Calculated properties

Within GGA-PBEsol, a barium dopant on a lanthanum site (12-fold site) in La₂Sn₅ (space group P2/m) (1 in 8) is found to have a length of lattice vector a of 4.649 Å, a lattice parameter b of 4.712 Å, a c of 17.67 Å, an average distance from the dopant site to its 12 nearest neighbors of 3.383 Å and a per-atom volume change ΔV/V0 of 1.238 %.
Within r2SCAN+D3(BJ)+SOC, a neutral platinum monovacancy (site 5 of 5) in Mg₃Pt₁₂Bi (space group P4/mmm) (32-atom cell) is found to have a density of states within about 0.4 eV of the Fermi energy of 0.653 states/eV per atom.
Within PET-OMat-S (machine-learned potential), ordered Hf₀.₂Zr₀.₈Zn (space group P4/mmm) is found to have a V/N of 18.5 Å³/atom.
Within r²SCAN, the (100) RbMoPO₅Cl surface (space group P4/nmm) (9.7 Å film) is found to have a magnetization M of 0.11 μB/atom.